Calculated properties

At the r2SCAN+rVV10 level, a gain peak (mostly the O-H stretch of weakly hydrogen-bonded OH bonded to Si; the higher in wavenumber of 2 such) in the infrared difference spectrum (after less before, reacting groups only, field normal to the surface, 20 cm-1 line width) of the step Mg-O-H* + HfCl4 → Mg-O-HfCl3* + HCl (earlier: MgCp2 binds at O-H and loses Cp as CpH, then H2O replaces the grafted group's Cp with OH, releasing CpH) on hydroxylated α-cristobalite SiO2(101) (single silanols, 4.9 OH/nm²) (lateral cell size 1.6 nm²) (remark: not checked against measurements; other bonds also changed, which the equation doesn't show; the product may have lower forms) shows an integrated absorption intensity A gained per cell, as for one IR line of equal height of 2.8 km/mol.
According to HSE06//r2SCAN+rVV10, an isolated Pd adatom on the bare InP(110) surface (remark: the same calculation in r2SCAN+rVV10 missed its lab check on barriers; the adatom is metastable, as it's lower once it enters or rearranges the surface; it may sink or react before it hops; it lies within the top layers, so is no ordinary adatom) has a hopping barrier along the easiest diffusion direction of 0.150 eV and an activation energy for surface diffusion by hopping, second-lowest-barrier direction of 0.652 eV.
According to r2SCAN+rVV10 on rescaled rev-vdW-DF2 geometries, a layer of atomic F on the Cu(111) surface (5.9 fluorine atoms per square nanometer) (remark: the same calculation in rev-vdW-DF2 missed its lab check on pure metals) has an average F adsorption energy referenced to gaseous HF less half a H2 molecule, negative if exothermic of -0.47 eV.
According to PBEsol ΔSCF on r2SCAN+rVV10 geometries, a surface Hf atom (bonded to 6 F, and to N of the adsorbate; 0.2 Å below the adsorbate-free surface's top heavy atom) beside intact adsorbed HfCp(NMe2)3 on surface-fluorinated (-111)-oriented monoclinic HfO2 (fluorine areal density 18.3 nm⁻²) (areal coverage of 0.76 per square nanometer) (remark: its lab check passed, but had no case like this; the surface is metastable, as it has a lower form; a bond of the surface opens; less sure, as electrons probably drifted into a level that the hole pulls down; less sure for a transition metal in a compound) has a Hf 4f7/2 binding energy shift relative to the substrate peak of 1.35 eV.
At the r²SCAN level, the Ga-Y pair (GaAl–YAl) in alpha-alumina (space group R-3c, rhombohedral) (most stable geometry for each charge state) (remark: its two charges lie on unlike sites or axes; one charge would lose its carrier to a band; not checked against measurements) shows a trap level E_t − E_v (0/+) of -0.07 eV, a pressure coefficient of the (+1/0) transition level relative to the valence band maximum of -4 meV/GPa and a pressure coefficient of the energy separation from the (+1/0) level up to the CBM of 53 meV/GPa.
According to PBE0-D3(BJ)//ωB97X-D3(BJ), the reactant complex of the gas-phase protolysis TaH3Cp2 + CH3C(O)OH → TaH2(CH3C(O)O)Cp2 + H2 (S = 0) (remark: not checked against measurements) has a relative enthalpy at 298 K (vs. separated reactants) of -39.2 kJ mol⁻¹.
At the r²SCAN level, an O atom (neighbours Ga at 1.95 Å (which has 3 O), Ga at 2.00 Å (5 O), In at 2.10 Å (3 O), In at 2.58 Å (5 O); 2.59 Å from the defect) at an O vacancy holding one H (charge -1; as H on metal; the missing O was bonded to 1 In and 2 Ga; nearest metals In at 1.8 Å, Ga at 2.0 Å, Ga at 2.2 Å, Ga at 3.3 Å and Ga at 3.5 Å) in amorphous In-Ga oxide (In:Ga = 1:5) (remark: not checked against measurements; a learned potential made the glass; metals trap two of the electrons, and in HSE06 such forms are almost never as stable as charge +1; without the cell's charged background, about 0.2 eV higher per unit of positive charge; with the core hole its sign may differ) shows an O 1s XPS binding energy shift (initial-state approximation) referenced to the mean of all O sites in the defect-free film of 0.06 eV and an initial-state O 1s core-level binding energy shift relative to the same atom in the defect-free structure of 0.28 eV.
At the rev-vdW-DF2 level, NH3 on Me-amd-precovered Ru(10-15) (2.4 Me-amd/nm²) (1.69 nm² cell, Me-amd: N,N'-dimethylacetamidinate) (remark: this method missed its lab check on clean surfaces) shows an E_ad (negative = bound) of -0.93 eV.
At the ωB97M-V/SMD//B3LYP-D4 level, the aqueous cleavage of the Zr-O bond of Zr(OSiH3)2(OH)-OSiH3 (a cluster model of a silicate of Zr) by HF2⁻ (3 further explicit waters, etchant at 1 mol/L, a path on which the metal first binds the new group) (remark: this method missed its lab check; includes the metal's uptake of water; the metal may hold too few waters; forms with a further bridge, which can be much lower, were left out) shows a Gibbs free energy of the third intermediate (bond intact, new non-water ligand on the metal) relative to the separated reactants at 25 °C of -75.7 kJ mol⁻¹, a Gibbs free energy of the fourth transition state (Zr-O bond cleavage) relative to the separated reactants at 25 °C of -42.2 kJ mol⁻¹ and a ΔG_PC relative to isolated reactants (T = 25 °C) of -73.6 kJ mol⁻¹.
According to ωB97M-V/SMD//B3LYP-D4, the third transition state in the aqueous oxidation of the Ge-Se bond of GeH2(OH)-SeGeH3 (a cluster model of GeSe) by H2O2 (3 further explicit waters, etchant at 1 mol/L, multistep oxidation; at this point: Ge-O forms, Ge-Se breaks and H transfer) has a Wiberg bond index of the Ge–Se bond to the leaving group of 0.66, an IAO partial charge of the central Ge of 0.92 e, an intrinsic atomic orbital (IAO) charge of the departing selenium of 0.50 e and a Wiberg bond index (WBI) for the incipient Ge–O bond of 0.45.
According to BEEF-vdW on rev-vdW-DF2 geometries, an ordered monolayer of the sulfonic acid C6H6O3S (R-SO3H → RSO3* + ½ H2, R = phenyl) on bare Ni(111) (3.85 molecules per nm², 2 per cell) (remark: this kind of calculation missed its lab check; such changes were mostly too negative) has a change in work function after coating (Δφ) of -1.60 eV.
At the RPBE//rev-vdW-DF2 level, the reaction SiCl4* → SiCl3* + Cl* on Si-terminated TaSi2(10-12) precovered with 11.8 Si per nm² (1.53 nm² cell) (remark: DFT didn't follow the whole path) shows an E_TS − E(gas-phase reactant) of 0.92 eV.